Computed values

r2SCAN+SOC gives LaAg3Zn2 [P6_3/mmc, no. 194] a D(E) averaged from about 0.4 eV below to about 0.4 eV above EF of 0.466 states/eV per atom. PBEsol gives a tungsten-on-tantalum substitution (WTa) in Ta4CuGa [P4/mcc, no. 124] (1 in every 16 substituted) a D(E) averaged from about 0.4 eV below to about 0.4 eV above EF of 0.731 states/eV per atom. TM predicts that RhPtCuAl [F-43m, no. 216] has a D(E) averaged from about 0.4 eV below to about 0.4 eV above EF of 0.421 states/eV per atom. HSE12 gives a neutral vacancy on the aluminum sublattice (VAl) in Sc3In2Al [P4/mmm, no. 123] (24 atoms/cell) a D(E) averaged from about 0.4 eV below to about 0.4 eV above EF of 0.535 states/eV per atom. r2SCAN predicts that a neutral vacancy on the manganese sublattice (VMn) in Mn2Au3 [Fmmm, no. 69] (30 atoms/cell) has a D(E) averaged from about 0.4 eV below to about 0.4 eV above EF of 0.378 states/eV per atom, a spin polarization P close to the Fermi level of -0.32 %, a net spin magnetic moment per cell of 4.375 μ_B and a largest local magnetic moment (spin contribution) of 4.168 μ_B. r2SCAN predicts that a neutral vacancy on the silicon sublattice (VSi) (next to 2 Ge, 3 Mo, 3 Si and 2 Ta) in Ta2MoGe2Si4 [C2, no. 5] (27 atoms/cell) has a D(E) averaged from about 0.4 eV below to about 0.4 eV above EF of 0.315 states/eV per atom. vdW-DF3-opt2 gives I substituting for Te in La2PTe [R-3m] (1 in 7) a D(E) averaged from about 0.4 eV below to about 0.4 eV above EF of 0.418 states/eV per atom. SCAN+rVV10 gives Zr5Te4 [I4/m, no. 87] a D(E) averaged from about 0.4 eV below to about 0.4 eV above EF of 0.623 states/eV per atom. HSE06 gives Sc2ZrPd [P4/mmm, no. 123] a D(E) averaged from about 0.4 eV below to about 0.4 eV above EF of 0.824 states/eV per atom. HSE06 predicts that Ti2IrO5 [C2/m] has a D(E) averaged from about 0.4 eV below to about 0.4 eV above EF of 0.155 states/eV per atom, a spin polarization P close to the Fermi level of 99.75 % and a largest local magnetic moment (spin contribution) of 0.466 μ_B. MGGAC predicts that CrZn4Ir4 [Cm, no. 8] has a D(E) averaged from about 0.4 eV below to about 0.4 eV above EF of 0.631 states/eV per atom, a spin polarization P close to the Fermi level of 34.82 % and a largest local magnetic moment (spin contribution) of 2.878 μ_B. vdW-DF-cx gives YPdZn4 [F-43m, no. 216] a D(E) averaged from about 0.4 eV below to about 0.4 eV above EF of 0.551 states/eV per atom. PBEsol gives Ti6Ni7 [R-3m, no. 166] a D(E) averaged from about 0.4 eV below to about 0.4 eV above EF of 1.120 states/eV per atom. r2SCAN+SOC gives ordered In0.25Al0.75BAs2 [Cm, no. 8] a D(E) averaged from about 0.4 eV below to about 0.4 eV above EF of 0.056 states/eV per atom. v2-sregTM gives a silicon-on-carbon substitution (SiC) (site 2 of 2) in Sc8C4N [R-3m, no. 166] (6.25% Si doping) (remark: doubtful: the average over energy may be far from the value at the Fermi level itself, and can even change the other way) a D(E) averaged from about 0.4 eV below to about 0.4 eV above EF of 0.577 states/eV per atom. r2SCAN+D3(BJ) predicts that a barium-on-rubidium substitution (BaRb) in RbO8 [P-1, no. 2] (16.7% Ba doping) has a D(E) averaged from about 0.4 eV below to about 0.4 eV above EF of 0.292 states/eV per atom. PBEsol predicts that a beryllium-on-silicon substitution (BeSi) in C54-TiSi2 (1 in every 24 substituted) has a D(E) averaged from about 0.4 eV below to about 0.4 eV above EF of 0.415 states/eV per atom. optB86b-vdW gives Au5Sn [R32] a D(E) averaged from about 0.4 eV below to about 0.4 eV above EF of 0.283 states/eV per atom. WC gives a neutral vacancy on the silicon sublattice (VSi) (site 1 of 5) in GeSi8C3 [Pmm2, no. 25] (24 atoms/cell) a D(E) averaged from about 0.4 eV below to about 0.4 eV above EF of 0.215 states/eV per atom. r2SCAN gives In substituting for Pd in Co3Pd2 [P63/mmc] (25% In) a D(E) averaged from about 0.4 eV below to about 0.4 eV above EF of 0.787 states/eV per atom, a spin polarization P close to the Fermi level of -64.02 %, a net spin magnetic moment per cell of 12.57 μ_B and a largest local magnetic moment (spin contribution) of 2.165 μ_B. r2SCAN+D3(BJ)-ATM gives SrIn5 [F-43m, no. 216] a D(E) averaged from about 0.4 eV below to about 0.4 eV above EF of 0.517 states/eV per atom. r2SCAN gives Ga substituting for Sn in UAu2Sn [R-3m] (1 in 8) (remark: doubtful: the cells may be in different spin or electronic states, so their differences needn't come from the stated change) a D(E) averaged from about 0.4 eV below to about 0.4 eV above EF of 0.598 states/eV per atom and a largest local magnetic moment (spin contribution) of 2.534 μ_B. PBEsol+D3(BJ) gives a neutral magnesium-on-indium antisite (MgIn) (next to 1 Al, 4 In and 7 Mg) in Mg5In6Al [Immm, no. 71] (36 atoms/cell) a D(E) averaged from about 0.4 eV below to about 0.4 eV above EF of 0.407 states/eV per atom. HSE06 gives a zirconium-on-tantalum substitution (ZrTa) (6-fold site) in Ta3ZnC2 [P6_3/mmc, no. 194] (1 in every 24 substituted) a D(E) averaged from about 0.4 eV below to about 0.4 eV above EF of 0.299 states/eV per atom. WC gives Co6ZrSi4 [P-6m2, no. 187] a D(E) averaged from about 0.4 eV below to about 0.4 eV above EF of 0.648 states/eV per atom. MS1 predicts that a silicon-on-aluminum substitution (SiAl) (14-fold site) in NpFe4Al8 [I4/mmm, no. 139] (6.25% Si doping) (remark: doubtful) has a D(E) averaged from about 0.4 eV below to about 0.4 eV above EF of 0.795 states/eV per atom, a spin polarization P close to the Fermi level of -62.75 %, a net spin magnetic moment per cell of 4.413 μ_B and a largest local magnetic moment (spin contribution) of 3.720 μ_B. rev-vdW-DF2 gives La2Pt4Al3Sn [P-4m2] a D(E) averaged from about 0.4 eV below to about 0.4 eV above EF of 0.576 states/eV per atom. r2SCAN gives a cobalt-on-nickel substitution (CoNi) in Pt7Ni [Fm-3m, no. 225] (1 in every 4 substituted) a D(E) averaged from about 0.4 eV below to about 0.4 eV above EF of 1.175 states/eV per atom, a spin polarization P close to the Fermi level of -25.64 % and a largest local magnetic moment (spin contribution) of 2.350 μ_B. r2SCAN gives a neutral vacancy on the aluminum sublattice (VAl) in ordered Hf0.5Ti0.5In0.5Al0.5 [P4mm, no. 99] (32 atoms/cell) a D(E) averaged from about 0.4 eV below to about 0.4 eV above EF of 0.769 states/eV per atom. HSE03 gives a titanium-on-chromium substitution (TiCr) in CrIr3 [Pm-3m, no. 221] (1 in every 8 substituted) a D(E) averaged from about 0.4 eV below to about 0.4 eV above EF of 0.569 states/eV per atom, a spin polarization P close to the Fermi level of 34.40 %, a net spin magnetic moment per cell of 10.44 μ_B and a largest local magnetic moment (spin contribution) of 2.928 μ_B. LDA predicts that a neutral zinc interstitial (Zn_i) in Ba2Zn3In2 [C2/m, no. 12] (28 atoms/cell) has a D(E) averaged from about 0.4 eV below to about 0.4 eV above EF of 0.621 states/eV per atom. LDA predicts that Nb6Si3S3TeSe2 [P31m, no. 157] has a D(E) averaged from about 0.4 eV below to about 0.4 eV above EF of 0.439 states/eV per atom.